First-principles data

Formula & Space group & Case & Theory & Remark & Result \\
\hline
trigonal TaWMo₂N₄ & P3̄m1, no. 164 & v_Ta⁰, 32-atom supercell, referenced to the pure elements & PBEsol & - & defect formation energy 1.02 eV \\
tetragonal TiIrAl₂ & I4̄m2, no. 119 & (100) surface, film thickness 5.8 Å & MS-B86bl & - & density of states within about 0.2 eV of the Fermi level 0.653 states/eV per atom \\
tetragonal FeNiCu₂ & P4mm, no. 99 & (110) surface, film thickness 5.3 Å & r2SCAN & - & net moment 0.98 μB per atom \\
Sc₂O & - & (101)-cut slab, approx. thickness 12 Å, Lu instead of the outermost Sc & HISS+SOC & - & computed band gap 0.00 eV \\
double perovskite Sr₂LuNbO₆ & - & (010) surface, film thickness 11.6 Å & r2SCAN+D3(BJ) & - & surface energy 1.48 J/m² \\
rhombohedral K₃Au₃As₂ & R3̄m, no. 166 & - & PBEsol+D3(BJ) & - & computed widest gap near the Fermi level 1.012 eV; computed gap between filled and empty levels 1.012 eV \\
monoclinic Ag₂Al & C2/c, no. 15 & - & MGGAC & - & density of states within about 0.2 eV of the Fermi level 0.296 states/eV per atom \\
rhombohedral KIrS₂ & R3̄m, no. 166 & - & TPSS & - & computed widest gap near the Fermi level 1.317 eV; computed gap between filled and empty levels 1.317 eV \\
Ti3TaAl2C2 & P3m1 & - & PBEsol & - & density of states within about 0.4 eV of the Fermi level 0.373 states/eV per atom \\
cubic Mn & I4̄3m, no. 217 & vanadium at a substitutional site (site 1 of 4), substituted fraction x = 1/29 & PBEsol & doubtful & density of states within about 0.4 eV of the Fermi level 1.274 states/eV per atom; net spin moment of the cell 3.082 μB; largest spin moment on one atom 1.217 μB \\
B20 CoSi & P213 & W substituting for Co, 1 in 16 & PBEsol & - & computed gap between filled and empty levels 0.000 eV \\
tetragonal Sc₂CoSi₂ & P4/mbm, no. 127 & v_Sc⁰, 30-atom supercell, referenced to the pure elements & HSE06 & doubtful: it includes the strain energy of another functional's geometry & defect formation energy 3.57 eV \\
La4Fe4Si5Ge3 & Cm & - & HISS & doubtful: it includes the strain energy of another functional's geometry & energy of mixing from LaFeSi2 and LaFeGe2 in the P21/m structure -16.55 meV/atom \\
tetragonal Sc₂CuGa₂ & P4/mbm, no. 127 & Sc_Ga⁰, 30-atom host supercell & BEEF-vdW & - & density of states within about 0.4 eV of the Fermi level 0.650 states/eV per atom \\
BiAlO₃ & - & (001)-cut slab, ≈10-Å-thick layer, indices in the ordered crystal's lattice basis & PBEsol & - & ionization potential 5.84 eV \\
InAl3N2P2 & P3m1 & (11-20) surface, 3.5 Å film & r2SCAN & - & ionization potential 5.79 eV \\
tetragonal YScInN₃ & P4/nmm, no. 129 & - & PET-OMAD-S+D3(BJ) (machine-learned potential) & - & energy of formation -1.35 eV per atom \\
PtNi2Cu3 & R-3m & - & EAM (force field) & without LO-TO splitting & top optical phonon 295 cm⁻¹ \\
monoclinic CdSnAsSb & Cc, no. 9 & - & PBEsol & - & lowest optical phonon at the zone centre (negative if imaginary) 34.22 cm⁻¹ \\
In2Ga2S5Se & C2 & (100) surface, 13.9 Å film & LDA & doubtful: the cells may differ in a second way, such as a distortion that only some of them made, so their differences needn't come from the stated change & electron affinity 5.39 eV \\
TiCoPtAl & R3m & Au substituting for Pt, 1 in 8 & PBEsol & - & lattice constant a 4.265 Å; lattice constant c 10.44 Å; mean distance from the doped site to its 8 nearest neighbours 2.637 Å; change in volume per atom 0.620 % \\
tetragonal PtNi₂Cu₅ & I4/mmm, no. 139 & - & HISS & - & computed band gap 0.00 eV \\
tetragonal W₄Os₈GaSn₃ & I4/mmm, no. 139 & - & PET-OMAD-S (machine-learned potential) & - & energy of formation 0.23 eV per atom \\
orthorhombic Ba₂Pd₄Sn₃Bi & C222, no. 21 & Sb_Sn (5-fold site), substituted fraction x = 1/9 & PET-OMat-S (machine-learned potential) & - & substitution energy -0.22 eV \\
orthorhombic RbHS & Cmcm, no. 63 & (100) surface, film thickness 12.2 Å & HSE06 & - & ionization potential 5.02 eV \\
HfTi2Al4 & I4/mmm & - & PBEsol & - & lowest optical phonon at the zone centre (negative if imaginary) 99.54 cm⁻¹ \\
LaLuSc2O6 & Imm2 & Hf substituting for Sc, 1 in 6 & MVS & - & computed widest gap near the Fermi level 4.664 eV; computed gap between filled and empty levels 0.000 eV \\
stannite Cu2ZnGeSe4 & I-42m & Sb substituting for Ge, 1 in 4 & r2SCAN & - & substitution energy 1.02 eV \\
orthorhombic Nb₂Co₃Cu & Ama2, no. 40 & - & HSE12s & - & density of states within about 0.4 eV of the Fermi level 0.495 states/eV per atom; spin polarisation near the Fermi level 4.28 %; largest spin moment on one atom 2.367 μB \\
monoclinic NbNi₂Te₂Se & P2₁/m, no. 11 & - & LDA & - & density of states within about 0.4 eV of the Fermi level 0.585 states/eV per atom \\
tetragonal FeCo₅Al₄ & P4/mmm, no. 123 & - & PET-OMat-S (machine-learned potential) & - & lowest optical phonon at the zone centre (negative if imaginary) 100.5 cm⁻¹ \\
thenardite-type Cd₂SiO₄ & - & (001) surface, film thickness 5.9 Å & HSE06 & - & ionization potential 7.66 eV \\